Calculated properties

interstitial B at the Σ11 (113)[11̄0] symmetric tilt grain boundary in fluorite CoSi₂, most stable interstitial site, one solute atom per 0.94 nm² | DFT-r2SCAN (remark: not checked against measurements) | segregation energy, E_seg, with the solute at an interstitial site in bulk CoSi₂ as reference (negative for attraction): -1.56 eV
O-transfer step from adsorbed CH₂CH(CH₂)O to the Rh(211) surface, CH₂CH(CH₂)O* → CH₂CHCH₂* + O* | RPBE//rev-vdW-DF2 (remark: not checked against measurements) | energy change of the surface reaction, each species adsorbed on its own: -1.63 eV
gas-phase dissociative electron attachment e⁻ + Al(OMe)3 → Al(OMe)2⁻ + OCH3 | PBE0-D3(BJ)//ωB97X-D3(BJ) (remark: not checked against measurements) | thermochemical threshold at 0 K: 3.18 eV
bare (110) face of tungsten, reaction Hf(NO3)4 → HfN3O10* + O* + NO* (in which further bonds part too), 1.13 nm² cell, gas at 10 Pa | transition-state theory on r²SCAN+rVV10 (remark: this method missed its lab check on sticking probabilities; a lower, reacted state exists; an upper limit; no saddle was found) | log10 of the reaction probability at 250 °C: 0.0
amorphous Si:H at 10 at.% H concentration (cell composition H₁₂Si₁₀₈), one H2 molecule, at one cell's bottleneck, centred 2.23 Å from the nearest atom of the undisturbed glass, closest contact H to Si 2.25 Å | r²SCAN+rVV10 (remark: a learned potential made the glass; for the intact gas, which may also react with the glass; the gas only turns or shifts at the saddle; the barrier is only a lower bound for its path) | length of the diffusive jump over the energy barrier: 0.0 Å | max net atomic shift over the hop (glass atoms only): 0.0 Å | single-hop migration barrier from the shallower site (coarser settings): 0.49 eV | energy barrier for that single jump from its lower-energy side at coarser settings: 0.49 eV
MgO, point defect V(Mg), charge -1, spin 1/2, about C4v symmetry, nucleus: Mg with 6 O at 2.02 to 2.15 Å, 2.15 Å from the atom with the most spin, mean of 4 alike | DFT-HSE06 (remark: HSE06, which gave the structure, may spread the hole too far; the isotropic part lacks core polarization) | isotropic HFCC of magnesium-25: 2.15 MHz | magnesium-25 anisotropic HFCC b defined by A∥ = a_iso + 2b: -0.23 MHz
electron ionization of gaseous IrH with loss of a neutral hydrogen atom to leave Ir⁺ + 2e⁻ | B2GP-PLYP-D3(BJ)//ωB97X-D3(BJ) (remark: not checked against measurements; includes a large, rough spin-orbit shift; a ground state's spin is unsure) | thermochemical threshold at 0 K: 11.76 eV
single Co adatom on free-standing pristine monolayer 1H-WSe₂ under 4% biaxial tensile strain | r²SCAN+rVV10 (remark: not checked against measurements) | energy barrier for passing through the monolayer from its lowest-energy site: 1.11 eV